First-principles data

aqueous-phase [Zr(OH)4(H2O)2], singlet with an octahedral ligand arrangement
functional: B3LYP-D4/C-PCM with 12 explicit outer waters
average Zr–O(hydroxide) bond length: 2.050 angstrom
⟨r(Zr–OH2)⟩: 2.321 angstrom
average number of H-bonds donated to outer-shell waters: 7.3
average hydrogen-bond number ⟨N_HB⟩ (donor: outer waters, acceptor: solute): 5.3

Si(110):H with a single H on every topmost Si atom, adsorbed product of the step Si-H* + SiMe3(NMe2) → Si-SiMe3* + HNMe2, areal coverage of 0.80 per square nanometer
functional: r²SCAN on r²SCAN+rVV10 geometries
remark: the product may have lower forms
adsorption-induced vacuum level shift ΔE_vac (relative to the surface without adsorbate): -0.30 eV

MeOH adsorbed on bare CoSi2(111), ending in a Si-Co-Si trilayer, coverage 0.91 per nm², intact
functional: r²SCAN+rVV10
adsorption-induced deformation energy of the surface: 0.05 eV
adsorbate preparation energy: 0.07 eV
ΔE_int of the deformed adsorbate and slab: -0.91 eV
non-local dispersion part of the adsorption energy: -0.21 eV
zero-point vibrational energy difference upon adsorption: 0.05 eV
highest harmonic wavenumber of the adsorbate: 3583 1/cm

aqueous conversion of [Cu(C6H5N3)(H2O)5]²⁺ (octahedral, doublet, ligand bound by 1 ring N, protonated at ring N) to [Cu(C6H5N3)(H2O)4]²⁺ (square pyramidal, doublet, ligand bound by 1 ring N, protonated at ring N), balanced by liquid water; ligand, in any protonation state: benzotriazole
functional: r²SCAN-D4/SMD//B3LYP-D4 with no outer waters
remark: not checked against measurements; a structure keeps a stray imaginary mode
standard free energy change ΔG° at 25 °C: 6.0 kJ mol⁻¹

amorphous In-Ga-Zn-O (In:Ga:Zn = 10:1:1), In atom (bonded to 5 O; 3.70 Å from the defect) at interstitial H (charge -1; as a hydroxyl; nearest metals In at 2.4 Å, In at 2.5 Å, In at 2.6 Å, In at 2.9 Å and In at 3.1 Å)
functional: HSE06 on r²SCAN geometries
remark: such values missed their lab check, which had only other elements; a learned potential made the glass; it may ionize in a larger cell; metals trap two of the electrons, and in HSE06 such forms are almost never as stable as charge +1
indium-115 quadrupolar coupling C_Q: 136 MHz

amorphous HfO2 on amorphous In2O3, In atom (bonded to 5 O at 2.07 to 2.18 Å; 1.4 Å into the amorphous In2O3 from the interface) in a stack
functional: hybrid DFT (HSE06)
remark: one small model of the interface
IAO partial charge on In in the ground state: 1.25 e

amorphous In-Ga-Zn-O (In:Ga:Zn = 4:2:3), In atom (with a share of the trapped electrons; neighbours O at 2.10, 2.15, 2.17 and 2.29 Å; nearest metal Zn at 3.18 Å; 3.62 Å from the defect) at interstitial H (charge -1; as a hydroxyl; nearest metals Zn at 2.3 Å, Zn at 2.5 Å, Zn at 2.7 Å, In at 2.7 Å and In at 2.8 Å)
functional: LAK on r²SCAN geometries
remark: such values missed their lab check, which had only other elements; a learned potential made the glass; it may ionize in a larger cell; metals trap two of the electrons, and in HSE06 such forms are almost never as stable as charge +1
indium-115 quadrupolar coupling C_Q: 257 MHz
quadrupolar asymmetry parameter η_Q: 0.49

Si0.5Ge0.5(100)-(2×1), with one Cl on each dimer atom, after replacing 1.6 Cl per nm² by F, 1.23 nm² cell
functional: r²SCAN+rVV10
remark: one random arrangement of the alloy
Q_Bader (mean) of added F bound to 1 Si: -0.87 e
average F-Si distance for added F with 1 bonded Si neighbors: 1.595 angstrom

a-Si3N4 with 4.3 NH2/nm² and 4.3 NH/nm², reaction N-H* + Ru(tmm)(CO)3 → N-Ru(CO)3(tmm·H)* (Ru(tmm)(CO)3 = tricarbonyl(trimethylenemethane)ruthenium), lateral cell area: 1.16 nm²
functional: HSE06-D3(BJ)//r²SCAN+rVV10
remark: r2SCAN+rVV10 missed its lab check on barriers; its edge-sharing tetrahedra may be unusually reactive; one patch of a glass that a learned potential made; the reference surface relaxed to a lower form; the saddle may be that of another motion; the slab has a lower form
energy of the transition state with respect to the separated reactants: 0.35 eV

amorphous In-Ga-Zn-O (In:Ga:Zn = 3:1:1), O atom (bonded to 1 In and 2 Ga; 2.95 Å from the defect) at an O vacancy (charge 0; the missing O was bonded to 2 In, 1 Ga and 1 Zn; nearest metals In at 1.4 Å, Ga at 1.7 Å, Zn at 2.5 Å, In at 2.5 Å and In at 3.7 Å)
functional: HSE06 on r²SCAN geometries
remark: such values missed their lab check; a learned potential made the glass
¹⁷O quadrupolar coupling constant C_Q: 5.42 MHz

Si-Si bond cleavage in SiH2(OH)-SiH3 (a cluster model of silicon) by OH⁻ in aqueous solution, microsolvated by 3 extra waters, 1 mol/L etchant, associative route
functional: DLPNO-CCSD(T)/CBS//B3LYP-D4 plus ωB97M-V/SMD solvation
remark: this method missed its lab check; the change with temperature is unreliable
per-bond log10 TST rate (rate in s⁻¹) for 1 M etchant at T = 80 °C: 4.0

bare Mo(110), tricarbonyl(cycloheptatriene)molybdenum adsorbed on a full inhibitor layer of ethanol (bound by EtOH → C2H5O* + ½ H2; 5.9 per nm²), less one molecule per cell,, 1.54 nm² cell, gas at 10 Pa
functional: transition-state theory on r²SCAN+rVV10
remark: not checked against measurements; it binds more strongly between the inhibitors; the reference layer relaxed to a lower form; with estimated vibrations
log10 of the equilibrium site occupancy (fraction of sites) by the intact molecule at 250 °C, neglecting reactions: -9.0

the gas-phase dissociative ionization e⁻ + Mg(iPr-amd)2 → Mg(iPr-amd)⁺ + iPr-amd + 2 e⁻, iPr-amd: N,N'-diisopropylacetamidinato
functional: r²SCAN-D4//ωB97X-D3(BJ)
remark: not checked against measurements
thermochemical threshold at 0 K: 10.10 eV

aqueous cleavage of the Si-Si bond of SiH2(OH)-SiH2PH2 (a cluster model of phosphorus-doped silicon) by HF, microsolvated by 3 extra waters, 1 mol/L etchant, associative route
functional: r²SCAN-D4/SMD//B3LYP-D4
remark: this method missed its lab check
ΔG‡(25 °C, largest rise from reactants or any earlier minimum): 83.4 kJ mol⁻¹
per-bond log10 TST rate (rate in s⁻¹) for 1 M etchant at T = 25 °C: -1.8

the reaction CNC(CH3)NC* → CNC(CH2)NC* + H* on Co/Si-terminated CoSi(100)
functional: r²SCAN+rVV10//rev-vdW-DF2
remark: not checked against measurements; the slab's lower magnetic state isn't used
ΔE_rxn (species adsorbed separately): 0.24 eV

gas-phase dissociative ionization e⁻ + 4-CF3C6H4NH2 → C7H4F3 (SMILES FC(F)(F)c1cc[c]cc1) + NH2⁺ + 2 e⁻, parent molecule: 4-(trifluoromethyl)aniline
functional: r²SCAN-D4//ωB97X-D3(BJ)
thermochemical threshold at 0 K: 15.37 eV

gaseous Al2(dmae)2Cl4 in the saturated vapor over solid Al2(dmae)2Cl4, hypothetical molecular crystal isostructural with its gallium counterpart, space group P21/c, 2 formula units per primitive cell
functional: r²SCAN+rVV10//rev-vdW-DF2
remark: the same calculation in rev-vdW-DF2 missed its lab check on differences between like compounds; melting and decomposition are ignored
equilibrium mole fraction at the temperature corresponding to a vapor pressure of 1 mmHg: 1

elementary step RuO(C6H6)* + * → Ru(C6H6)* + O* on Ru(10-15)
functional: harmonic transition-state theory on optB88-vdW//rev-vdW-DF2
remark: the same calculation in rev-vdW-DF2 missed its lab check on barriers; a bond is so stretched that an adsorbate may be little more than its pieces; the barrier may be too low, as DFT didn't follow the whole path
log10 k_f(200 °C) in s⁻¹: 10.9
log10 k_f(300 °C) in s⁻¹: 11.3
log10 k_f(400 °C) in s⁻¹: 11.6

t-phase Hf0.5Zr0.5O2 (space group P42/nmc) with 6.25 cation% Y and 6.25 cation% Ta, 0 GPa, Hf14Zr14Y2Ta2O64 quasirandom supercell, single configuration
functional: HSE06 on r²SCAN+rVV10 geometries
remark: the same calculation in r2SCAN+rVV10 missed its lab check
total energy relative to the ferroelectric orthorhombic phase (Pca21): 38.1 meV per formula unit

reaction chain-C6* → 2 CCC* on Si-terminated C54-TiSi2(111), chain-C6: a chain of bare carbon atoms
functional: harmonic transition-state theory on rev-vdW-DF2
remark: this method missed its lab check on barriers; the surface itself rearranges; a much lower path may exist
log10 k_f(200 °C) in s⁻¹: -3.6
log10 k_f(300 °C) in s⁻¹: -0.5
log10 k_f(400 °C) in s⁻¹: 1.7
log10 k_b (s⁻¹ per site, unit coverages) at 300 °C: -1.2

amorphous Al2O3 with a surface OH density of 7.2 nm⁻², Hf atom (in Cl3Hf; bonded to 3 Cl, and to 3 O of the surface) of the adsorbed product of the step O-H* + HfCl4 → O-HfCl3* + HCl, areal coverage of 0.90 per square nanometer
functional: PBEsol ΔSCF on r²SCAN+rVV10 geometries
remark: its lab check passed, but had no case like this; one small patch, and a learned potential made the glass; the surface is metastable, as it has a lower form; its calibration, in a metal, may not carry over; the product may have lower forms; less sure for a transition metal in a compound
Hf 4f7/2 core-level binding energy (CLBE, from the surface's pre-adsorption vacuum level, aligned to one measured peak): 21.77 eV

gallium-doped germanium (Fd-3m) with a substitutional dopant concentration of 6.8×10²⁰ cm⁻³ (1.56 at.%), periodic neutral impurities, r2SCAN lattice of the undoped host, spin-orbit coupling neglected, conduction band minimum taken at the L point
functional: TASK on r²SCAN geometries
remark: the same calculation in HSE06 missed its lab check
blue shift of the absorption edge of the undoped host at the same hole concentration in jellium: 0.678 eV
optical mass of the pristine host at the same hole density with compensating jellium: 0.268 m0
unscreened plasma frequency ħω_p (undoped host, same hole density, compensating jellium): 1.87 eV

CCHCHCHCHC on CsCl-type RuSi(110) terminated by both Ru and Si
functional: rev-vdW-DF2
net QTAIM charge on the adsorbate: -2.11 e
ΔΦ upon adsorption (1 adsorbate per 0.97 nm²): -0.50 eV
highest harmonic vibrational frequency of the adsorbate: 3077 1/cm

O-covered TiN(111) (1 ML O in the sites the next N layer would occupy), 1/3 of the O carrying H, reaction O-H* + HfI4 → O-HfI3* + HI, lateral cell area: 0.93 nm²
functional: RPBE//r²SCAN+rVV10
remark: r2SCAN+rVV10 missed its lab check on barriers
ΔE‡ (from the adsorbed state): 0.81 eV
energy of the transition state with respect to the separated reactants: 1.21 eV

Si dangling bond back-bonded to three Si atoms near the HfSiO4/Si(001) interface, 0.6 Å into the Si from interface 1, the upper (001) face of Si against HfSiO4, total charge 0, reaction: Si• + H2O → Si-OH + H
functional: LC-ωPBE + transition-state theory with a kT/h prefactor
remark: one path at one site in one model; the released atom ends up bonded, not free; an end point may not be fully relaxed; more than one step, with one saddle converged; the path dips below its end; the products have a lower arrangement; not checked against measurements
log10(k_rev/s⁻¹) with zero-point energy correction at 125 °C: 3.8
log10(k_rev/s⁻¹) with zero-point energy correction at 400 °C: 7.8

gas-phase reaction Se(OtBu)2 + H2O → Se(OH)(OtBu) + tBuOH
functional: transition-state theory on CCSD(T)//PBE0-D3(BJ)
remark: not checked against measurements; the barrier from the reactants' complex may be much higher
log10 of the pseudo-first-order rate coefficient (s⁻¹) at 200 °C under 100 Pa of the co-reactant: -13.4
log10 of the pseudo-first-order rate coefficient (s⁻¹) at 300 °C under 100 Pa of the co-reactant: -10.7
log10 of the pseudo-first-order rate coefficient (s⁻¹) at 400 °C under 100 Pa of the co-reactant: -8.7

Br2 adsorbed on the clean W(110) surface, coverage 0.88 per nm², reacted: split into 2 × Br (on W), 1 Br-Br bond opened
functional: rev-vdW-DF2
remark: the same calculation in r2SCAN+rVV10 missed its lab check
reactive adsorption energy E_ads vs. gas-phase adsorbate (more negative = stronger binding): -5.34 eV

OH-terminated amorphous Ta2O5 (4.7 OH nm⁻²), MoO2Cl2 adsorbed on a full inhibitor layer of ethanol (bound by EtOH + OH* → C2H5O* + H2O; 4.7 per nm²), lateral cell area: 1.27 nm²
functional: transition-state theory on ωB97M-V//r²SCAN+rVV10
remark: not checked against measurements; one patch of a glass that a learned potential made; the slab has a lower form; with estimated vibrations
activation energy for molecular desorption from the Arrhenius equation at 400 °C: 0.97 eV
log10 k_des (k_des in s⁻¹) for desorption of the intact molecule at 250 °C: 9.5
log10 k_des (k_des in s⁻¹) for desorption of the intact molecule at 400 °C: 11.6
log10 k_des (k_des in s⁻¹) for desorption of the intact molecule at 550 °C: 12.9

a free-standing (110) film of 6 cation layers cut from tetragonal (P42/nmc) ZrO2, indexed on a 3.6 × 3.6 × 5.2 Å cell, with 2 × (O replaced by NH) on each face per 26 Å² cell
functional: one-shot HSE06 on r²SCAN+rVV10 orbitals and geometries
remark: not checked against measurements; it may have no barrier to the lower form; only metastable
surface energy σ (mean of both faces, relative to the crystal and free NH3 and H2O at 0 K): 2.79 J/m2
excess energy over the bulk monoclinic (P21/c) polymorph and free NH3 and H2O molecules at 0 K: 863.2 meV per cation
ΔE_rxn of the bare slab with NH3, evolving H2O, per O exchanged for NH (negative if exothermic): 0.826 eV

AlH2(iPr-amd) adsorbed on Al/Ni-terminated NiAl(110), iPr-amd: N,N'-diisopropylacetamidinate
functional: r²SCAN+rVV10//rev-vdW-DF2
remark: the same calculation in rev-vdW-DF2 missed its lab check on binding energies
free energy of adsorption with harmonic vibrational contributions at 200 °C and 10 Pa: -1.31 eV
free energy of adsorption with harmonic vibrational contributions at 300 °C and 10 Pa: -1.02 eV
free energy of adsorption with harmonic vibrational contributions at 400 °C and 10 Pa: -0.73 eV

tetragonal (P42/nmc) Hf0.5Zr0.5O2 with La on 6.25% of the cation sites, Ti on 3.12% of the cation sites and compensating vacancies on 1.56% of the O sites, stress-free, one quasi-random Zr15Hf14La2TiO63 cell
functional: hybrid DFT (HSE06)
remark: not checked against measurements; the tetragonal cell is distorted, and is tetragonal only on average
average high-frequency dielectric constant ε_∞: 4.55

monoclinic HfO2 (P21/c, no. 14), vacancy–Ti defect pair (V_O–Ti_Hf), charge -2, spin 1, on the O site with 4 Hf at a mean 2.20 Å, about C1 symmetry, nucleus: Ti with 6 O at 2.13 to 2.29 Å, part of the defect and with the most spin
functional: r²SCAN on HSE06 geometries
remark: transition-metal guests' couplings missed their lab check; the orbital term is left out, and may be large; in a test radical the isotropic part was over 25% off the all-electron value
A_dip(⁴⁷Ti) (A∥ = A_iso + 2A_dip): 2.70 MHz